Calculated properties

| crystal | symmetry | case | functional | remark | result |
|---|---|---|---|---|---|
| cubic Au4 Sb1 Sr1 | F4̄3m, No. 216 | - | GGA-PBEsol | - | electronic density of states near the Fermi level (within about 0.4 eV) 0.338 states/eV per atom |
| monoclinic C1 La4 Se3 | P2/c, No. 13 | neutral vacant lanthanum site (next to 2 C and 4 Se), relative to the pure elements, supercell of 32 atoms | vdW-DF3-opt2 | doubtful: it includes the strain energy of another functional's geometry | formation energy E_f 3.23 eV |
| ilmenite-type zinc tin trioxide | - | beryllium substitutional on tin, 1-in-8 replacement | PBEsol+U | - | total spin moment per cell 1.999 μB; largest local magnetic moment (spin contribution) 0.304 μB |
| orthorhombic Au1 Rb1 Se1 | Cmcm, No. 63 | (100) face, 13.5 Å thin film | r2SCAN+D3(BJ)+SOC | - | ionisation energy 4.46 eV |
| tetragonal Ga2 La1 Sc2 | I4/mmm, No. 139 | (100) face, 8.8 Å thin film | HSE | - | electronic density of states near the Fermi level (within about 0.2 eV) 0.764 states/eV per atom |
| tetragonal N2 Sb1 U2 | I4/mmm, No. 139 | - | rVV10 | - | electronic density of states near the Fermi level (within about 0.4 eV) 1.415 states/eV per atom; spin polarisation in the vicinity of the Fermi level 88.75 %; largest local magnetic moment (spin contribution) 1.257 μB |
| Y2CuGa | P4/mmm | (110) surface, 7.3 Å film | r2SCAN+SOC | - | specific surface energy 1.13 J m⁻² |
| hexagonal Cu3 Zr1 | P6₃/mmc, No. 194 | (0001) face, 6.3 Å thin film | GGA-PBEsol | - | workfunction 4.27 eV |